* transition state of the gas-phase reaction Si(CH3)3(OCH3) + Si(OH)3(Si(OH)3) → Si(CH3)3(Si(OH)3) + Si(OH)3(OCH3), singlet path; second reactant: a molecular model of an oxygen vacancy, which is an Si-Si bond; surface modeled: silica: ωB97X-D3(BJ) magnitude of the imaginary vibrational frequency 98 1/cm, Hirshfeld fragment charge (first reactant) 0.28 e
* clean (110) surface of tungsten, reaction Zr(NMe2)4 → C8H23N4Zr* + H* (by C-H scission; Zr(NMe2)4 = tetrakis(dimethylamido)zirconium), 1.13 nm² periodic slab model: RPBE//r2SCAN+rVV10 (remark: not checked against measurements) annealed-surface reaction energy, separated reactants to adsorbed products -0.99 eV
* gaseous TiMeF3⁻, doublet, anion of: trifluoro(methyl)titanium: ωB97X-D3(BJ) ZPE 1.072 eV, ω_min (harmonic) 92 1/cm, max. harmonic vib. freq. 3074 1/cm
* Ru substituting for one Rh atom at a depth of 4.0 Å in Rh(110): r2SCAN+rVV10 on rescaled rev-vdW-DF2 geometries (remark: the same calculation in rev-vdW-DF2 missed its lab check on pure metals) ΔE_sub (Ru from Ru(s), Rh to Rh(s)) 0.01 eV, energy of segregation from the corresponding site 5.2 Å deep to this site (negative if favorable) -0.03 eV
* gas-phase reaction Mo(OEt)5 → Mo(OH)(OEt)4 + C2H4: r2SCAN-D4//PBE0-D3(BJ) (remark: not checked against measurements) enthalpy of reaction at 298 K 67.4 kJ/mol
* Ti:Hf0.5Zr0.5O2 in the non-polar Pbcn phase, 25% Ti on cation sites, unstressed, disorder represented by a single Hf12Zr12Ti8O64 quasirandom cell: PBEsol (remark: not checked against measurements) energy relative to the polar orthorhombic Pca2_1 phase 5.6 meV per formula unit
* short-circuited TiN(111)/Al0.67Sc0.33N(0001)/TiN(111) capacitor with a wurtzite film and Ti-terminated electrodes, 8 cation planes thick, ordered alloy with zigzag chains of the rarer cation, at -2% biaxial strain, rock-salt TiN strained to fit the film, abrupt single-domain model: r2SCAN+rVV10 (remark: this method missed its lab check; the electrode is strained by up to 7.5%; includes any change in the interface's bonding) n-type Schottky barrier for P away from the electrode relative to P toward it -1.20 eV, n-type SBH difference between polarization states (away from minus toward the electrode, scaled to large film thickness) -1.12 eV, effective screening length -0.041 angstrom
* GaN (hexagonal, P63mc) with 6.25% Mg occupancy on the Ga site (2.7×10²¹ cm⁻³), neutral dopants in a periodic supercell, undoped r2SCAN lattice parameters, without SOC: r2SCAN (remark: not checked against measurements) Fermi energy measured down from the top of the valence band in the dopant-free host with as many holes and a uniform neutralizing background 0.266 eV
* gas-phase reaction Al(OEt)3 → Al(OH)(OEt)2 + C2H4: transition-state theory on CCSD(T)//PBE0-D3(BJ) (remark: not checked against measurements) lg(k∞/s⁻¹) at T = 200 °C -15.9, lg(k∞/s⁻¹) at T = 300 °C -10.6, lg(k∞/s⁻¹) at T = 400 °C -6.9
* gas-phase ion-pair process e⁻ + MgF(NH2) → MgF⁺ + NH2⁻ + e⁻: PBE0-D3(BJ)//ωB97X-D3(BJ) (remark: not checked against measurements) thermodynamic threshold energy at 0 K 10.76 eV
* 4H-silicon carbide, Co_Si, at a hexagonal (h) Si lattice site, total spin moment 1 μB in the 0 charge state and 2 μB in the -1 charge state, a metastable rather than ground state in the -1 charge state: r2SCAN (remark: such barriers missed their lab check, and real ones can be far lower) nonradiative electron capture barrier in the Marcus approximation, charge state 0 before capture 0.78 eV, Marcus barrier for valence-band hole capture by the -1 charge state 0.65 eV
* sinoite (disilicon dinitride oxide), N_O–N_O, charge +2, C1 but nearly Cs symmetry, local vibrational mode: the 2nd highest of 2, in a phonon gap: r2SCAN fraction of the mode's kinetic energy on the other of the two defect N atoms 0.50, kinetic energy distribution (KED) fraction for one of the two N atoms in the defect 0.37
* gaseous GaMe(hfac), name: (hexafluoroacetylacetonato)(methyl)gallium: r2SCAN-D4//ωB97X-D3(BJ) (remark: not checked against measurements; a ground state's spin is unsure) adiabatic electron affinity (EA_a) 1.76 eV, VDE (anion) 2.45 eV
* HfZrO4 (HZO) (#7), Al_i, ordered phase of the alloy, lowest-energy point on the hopping path: HSE06 (remark: a rival form or path lies close; not checked against measurements) charge-state +3 relaxation volume, Fermi level pinned to the valence band edge 18.0 Å³, relaxation volume for q = +3, EF at the CBM 23.2 Å³
* a-In-Ga-O (cation ratio In:Ga = 1:2), O atom (bonded to 1 In and 3 Ga; 3.57 Å from the defect) at interstitial H (charge -1; as a hydroxyl; nearest metals Ga at 2.3 Å, Ga at 2.5 Å, In at 2.7 Å, Ga at 2.9 Å and In at 3.1 Å): r2SCAN (remark: such values missed their lab check; a learned potential made the glass; metals trap two of the electrons, and in HSE06 such forms are almost never as stable as charge +1) C_Q (e²qQ/h) of ¹⁷O 3.44 MHz, electric field gradient asymmetry parameter 0.75
* the aqueous oxidation of the Ge-Si bond of GeH(SiH3)(OH)-SiH3 (a cluster model of SiGe) by H2O2, 3 further explicit waters, etchant at 1 mol/L, multistep oxidation: PBE0-D3(BJ)/SMD//B3LYP-D4 (remark: this method missed its lab check; ωB97M-V's barriers for Ge and SiGe are far above those from measured etch rates) ΔG‡ at 25 °C (maximum rise in G from the reactants or any prior minimum) 87.4 kJ/mol, log₁₀(k_TST/s⁻¹) per bond (25 °C, [etchant] = 1 M) -2.5
* LaMg4Cu (#189), geometry optimized at the r²SCAN level: HSE06 + Boltzmann transport with a constant relaxation time (remark: the same calculation in r2SCAN missed its lab check on Hall coefficients for a constant mean free path; so anisotropic that a polycrystal's value can lie far from the mean) ordinary RH at 295 K (H ∥ a, low-field limit, negative if electron-like) 2.64 ×10⁻¹⁰ m³/C, low-field ordinary RH (295 K, H ∥ c) 13.8 ×10⁻¹⁰ m³/C, directionally averaged low-field Hall coefficient R0 at T = 295 K 6.34 ×10⁻¹⁰ m³/C
* crystalline silicon (Fd-3m) with 7.7×10²⁰ cm⁻³ of arsenic impurities occupying 1.56% of the lattice sites, neutral dopants in a periodic supercell, undoped r2SCAN lattice parameters, without SOC: TASK on r2SCAN geometries (remark: the same calculation in HSE06 missed its lab check) calculated doping-induced band gap change between the host-like band edges -0.025 eV
* clean (0001) surface of ruthenium, reaction [C2H5S]* + Ru(tmm)(CO)3 → [C2H5S]Ru(tmm)(CO)2* + CO (Ru(tmm)(CO)3 = tricarbonyl(trimethylenemethane)ruthenium) at a full inhibitor layer of ethanethiol (bound by EtSH → C2H5S* + ½ H2; 6.3 per nm²), less one molecule per cell,, 1.57 nm² periodic slab model: optB88-vdW//r2SCAN+rVV10 (remark: not checked against measurements; other bonds change too; the top may be a constrained point on the way into the layer) transition-state level, with the zero of energy at the separated reactants 2.32 eV
* polar orthorhombic (Pca21) ZrO2 with Sc on 6.25% of the cation sites and compensating vacancies on 1.56% of the O sites, (001) film at +1% biaxial strain, one quasi-random Zr30Sc2O63 cell, lowest unconstrained path found for polarization reversal in 32 formula units: LDA (remark: not checked against measurements; the path passes a structure below both polar states) transition-state energy for polarization switching, relative to the initial polar state 28.7 meV per formula unit
* P substituting for S in free-standing monolayer 1T-SnS2: r2SCAN+rVV10 (remark: one charge is never the lowest in HSE06 (negative U); such values missed their lab check) ε(+1/0) − Ev 0.81 eV, Ec − ε(+1/0) 1.15 eV, Fermi-level position of the +1/0 charge-state transition, with the vacuum level as zero -6.31 eV, ε(0/-1) − Ev 1.02 eV, Ec − ε(0/-1) 0.94 eV, Fermi-level position of the 0/-1 charge-state transition, with the vacuum level as zero -6.10 eV
* gas-phase reaction InCl3(NHMe2) → InCl3 + HNMe2: a collision-limit estimate on r2SCAN-D4//PBE0-D3(BJ) (remark: not checked against measurements) upper limit of log10 k∞ (k∞ in s⁻¹) at 200 °C 2.4, upper limit of log10 k∞ (k∞ in s⁻¹) at 300 °C 5.2, upper limit of log10 k∞ (k∞ in s⁻¹) at 400 °C 7.1
* α-quartz silica (#154), Br_O, spin magnetic moments of 1 and 0 μB in charge states 0 and -1, respectively: HISS (remark: such values missed their lab check) emission bandwidth at 0 K for hole capture by a center of charge -1 0.68 eV
* gaseous SiF(OEt), name: ethoxofluorosilicon: ωB97M-V//ωB97X-D3(BJ) (remark: not checked against measurements) vertical ionization potential 10.07 eV, IP_ad 9.39 eV